Calculations on a 2D sheet of gallium(II) selenide (double layer, 180° relative rotation, Se facing a hollow of the other layer) with LDA yield an ionization potential of 5.67 eV.
With PBE, we obtain for a 2D sheet of ZrSSe an ionization potential of 5.72 eV.
With PBEsol, we obtain for a 2D sheet of MoSSe (bilayer, one layer rotated by 180°, Se directly above S) (remark: doubtful) an ionization potential of 6.08 eV.
Calculations on a 2D sheet of SnSiCS (bilayer, one layer rotated by 180°, Sn directly above S) with PBEsol (remark: doubtful) yield an ionization potential of 3.73 eV.
Calculations on a 2D sheet of molybdenum(IV) sulfide (bilayer, one layer rotated by 180°, S directly above S) with WC yield an ionization potential of 5.73 eV.
With HSEsol, we obtain for a 2D sheet of cadmium(II) bromide (2L, parallel, top-layer Br over bottom-layer Cd) an ionization potential of 8.09 eV.
With HSE06, we obtain for a sheet of WSSe (two layers, turned 180°, S over W) (remark: doubtful) an ionization potential of 4.73 eV.
Calculations on a 2D sheet of Sc₂SeTe₂ (parallel-stacked bilayer, Te on top of Te) with PBE+D3(BJ) (remark: doubtful) yield an ionization potential of 5.32 eV.
With PBE+D3(BJ), we obtain for a 2D sheet of MoSeTe (bilayer, one layer rotated by 180°, Se directly above Te) (remark: doubtful) an ionization potential of 4.16 eV.
With MS2, we obtain for a 2D sheet of platinum(IV) sulfide (two monolayers stacked with a 180° twist, sulfur above deeper-lying sulfur) (remark: doubtful) an ionization potential of 5.87 eV.
Calculations on a 2D sheet of molybdenum(IV) selenide (bilayer, one layer rotated by 180°, Se directly above Mo) with HSE06@PBE yield an ionization potential of 5.22 eV.
Calculations on a sheet of Sb2SeTe2 (two layers, turned 180°, Se over a deeper Te) with LDA (remark: doubtful) yield an ionization potential of 4.47 eV.